Calculated properties

Boltzmann equation in the hybrid HSE06 gives BaHgO<sub>2</sub> [R-3m, #166] a wave-like tunneling fraction of κ<sub>L</sub> at 300 K from the Boltzmann transport equation with HSE06 of 1.81 %, a κ<sub>L</sub> anisotropy (max/min) at 300 K from the HSE06 phonon BTE of 1.74, a lowest directional lattice thermal conductivity at 300 K from the Boltzmann transport equation with HSE06 of 5.68 W m⁻¹ K⁻¹, a mean relative phonon linewidth at 300 K (HSE06) of 3.8 % and a HSE06 lattice thermal conductivity κ<sub>lat</sub> at 300 K, averaged over x, y and z of 7.08 W m⁻¹ K⁻¹. derived from AMSET without the carriers' screening of phonons (r2SCAN's bands fitted to HSE06's, with spin-orbit coupling), and from the phonons' Boltzmann equation (r2SCAN) predicts that Ag<sub>2</sub>BeGeSe<sub>4</sub> [I-4, #82] has a peak p-type ZT at 300 K with the calculated lattice thermal conductivity of 0.154. DFT-r2SCAN gives Ba<sub>2</sub>Ti<sub>6</sub>O<sub>13</sub> [C2/m, #12] a V/N of 12.7 Å³ per atom. DFT-HSE06 predicts that Li<sub>2</sub>ErCuBr<sub>6</sub> [C2, #5] (remark: 4f levels left out) has a calculated minimum direct band gap of 4.45 eV and a calculated band gap including spin-orbit coupling of 4.14 eV. HSE06, on the structure from r2SCAN gives Mn<sub>2</sub>GaPaO<sub>6</sub> [R3, #146] a high-frequency relative permittivity of 4.31. r2SCAN+rVV10 predicts that Sr<sub>3</sub>Hf<sub>2</sub>O<sub>7</sub> [Ccce, #68] has a density ρ of 7.02 g/cm^3, an energy relative to competing phases of 14 meV atom⁻¹ and an atomisation energy per atom of 6.85 eV atom⁻¹. r2SCAN, from the optical spectrum predicts that TaWS<sub>4</sub> [P-6m2, #187] has a ħω_p (Drude) of 2.31 eV. r2SCAN+DMFT at 600 K gives SnV<sub>2</sub>O<sub>6</sub> [P-31m, #162] a sensitivity of the electrical resistivity to a factor-of-ten decrease in the assumed scattering rate of 29 % and an electronic thermal conductivity κ<sub>e</sub> in the paramagnetic state at 600 K from DMFT of 2.7 W m⁻¹ K⁻¹. r2SCAN+rVV10 predicts that Ag<sub>2</sub>InGaTe<sub>2</sub>Se<sub>2</sub> [C2, #5] has a net magnetic moment μ of 0.00 Bohr magnetons per atom. DFT-r2SCAN predicts that GeSeS [I212121] (temperature: 300) has a κ<sub>L</sub> along the highest-κ direction at 300 K (r2SCAN, BTE) of 5.74 W m⁻¹ K⁻¹, a direction-averaged phonon thermal conductivity of the isotopically pure crystal at 300 K from the Boltzmann transport equation with r2SCAN of 4.74 W m⁻¹ K⁻¹, a relative weight of four-phonon processes in the scattering of heat-conducting phonons at 300 K (r2SCAN Boltzmann transport) of 16.5 %, a Λ<sub>50</sub> at 300 K (phonon BTE, r2SCAN) of 33.2 nm, a κ<sub>lat</sub> along the a axis at 300 K from the phonon Boltzmann equation in r2SCAN of 3.99 W m⁻¹ K⁻¹ and a b-axis κ<sub>l</sub> at T = 300 K obtained by solving the BTE with the r²SCAN functional of 4.05 W m⁻¹ K⁻¹. HSEsol predicts that Ba<sub>4</sub>In<sub>2</sub>Te<sub>2</sub>S<sub>5</sub> [P4/mbm, #127] has a calculated band gap of 2.90 eV. r2SCAN+U gives MnPdTeO6 [P-31c] a calculated band gap of 1.54 eV.